{"compound": "rhombohedral BiAlO3", "space_group": "R3c", "system": "Cu substituting for Al, 1 in 8", "method": "LC-ωPBE", "calculated gap between filled and empty levels [eV]": 6.607, "net spin moment of the cell [μB]": 2, "largest spin moment on one atom [μB]": 1.073}
{"compound": "D019 Ni3In", "method": "r²SCAN", "density of states within about 0.4 eV of the Fermi level [states/eV per atom]": 0.823, "spin polarisation near the Fermi level [%]": -46.01, "largest spin moment on one atom [μB]": 0.324}
{"compound": "FeCo4Ga3", "space_group": "No. 123", "system": "osmium incorporated on the iron sublattice (Os_Fe), 1 of 4 replaced", "method": "MS-B86bl", "remark": "doubtful: it includes the strain energy of another functional's geometry", "substitution energy [eV]": 1.4}
{"compound": "HfSn2S3Se3", "space_group": "No. 146", "system": "atomically thin sheet, 1 ML", "method": "PET-MAD-S 1.6+D3(BJ) (machine-learned potential)", "formation energy [eV/atom]": -0.8}
{"compound": "Co2Pd2Ni", "space_group": "I4mm", "method": "PBEsol", "density of states within about 0.2 eV of the Fermi level [states/eV per atom]": 1.089, "spin polarisation near the Fermi level [%]": -64.77, "shear modulus (Hill average) [GPa]": 93.22, "Young's modulus (Hill average) [GPa]": 245.0, "elastic constant C11 [GPa]": 379.8, "elastic constant C12 [GPa]": 107.7}
{"compound": "Co2Hf3Ge4(010) surface", "space_group": "No. 12", "system": "4.0 Å thick", "method": "HSEsol", "remark": "doubtful: it includes the strain energy of another functional's geometry", "surface energy [J/m2]": 1.8}
{"compound": "PrCu2Ge2(100) surface", "space_group": "No. 139", "system": "4.1 Å thick", "method": "PBEsol+U", "density of states within about 0.2 eV of the Fermi level [states/eV per atom]": 0.342, "spin polarisation near the Fermi level [%]": 4.45, "largest spin moment on one atom [μB]": 2.013}
{"compound": "Pt7Ag5", "space_group": "No. 10", "method": "PBEsol", "remark": "without LO-TO splitting", "highest zone-center phonon frequency [cm-1]": 199}
{"compound": "Zr3GaC", "space_group": "Cmcm", "method": "PBEsol", "volume [Å³/atom]": 17}
{"compound": "VW5Mo6", "space_group": "No. 71", "system": "niobium incorporated on the molybdenum sublattice (Nb_Mo) (next to 2 V and 6 W), 1 of 12 replaced", "method": "r2SCAN+SOC", "density of states within about 0.4 eV of the Fermi level [states/eV per atom]": 0.446}
{"compound": "Sc2Se", "space_group": "No. 164", "system": "neutral scandium-site vacancy (V_Sc), 27-atom host supercell", "method": "r2SCAN+SOC", "density of states within about 0.4 eV of the Fermi level [states/eV per atom]": 0.995}
{"compound": "TiMo3", "space_group": "Immm", "system": "(010) surface, 4.4 Å film", "method": "HSE06", "density of states within about 0.2 eV of the Fermi level [states/eV per atom]": 0.992}
{"compound": "BaCuAs(001) surface", "space_group": "No. 198", "system": "13.2 Å thick", "method": "HSE06", "ionization energy [eV]": 3.2}
{"compound": "YAl2InN4", "space_group": "P2/m", "method": "r2SCAN+rVV10", "formation energy [eV/atom]": -1.1}
{"compound": "Ga3AlPAs3", "space_group": "Pc", "method": "r²SCAN", "lattice constant a [Å]": 6.895, "lattice constant b [Å]": 6.894, "lattice constant c [Å]": 6.894}
{"compound": "TiMoC2", "space_group": "No. 166", "system": "vanadium incorporated on the molybdenum sublattice, 1 of 7 replaced", "method": "r²SCAN", "substitution energy [eV]": -1.0}